Crystal  Space group  Case  Method  Remark  Result
Sr2Al2O5  C2/m  -  DFT-HSE06  -  computed band gap 5.7 eV
Hf3Sc2Zn  P4/mmm  -  LDA (VWN)  -  density of states within about 0.2 eV of the Fermi level 1.189 states/eV per atom
ordered In0.4Al0.6P  I-4m2  -  WC  -  computed smallest direct gap 1.502 eV
Ga2Al3N3P2  R3m  at 7.5 GPa  SevenNet-0 (machine-learned potential)  doubtful: it relaxed to a cell whose proportions differ from the given one's by over 8%  volume 13 Å³/atom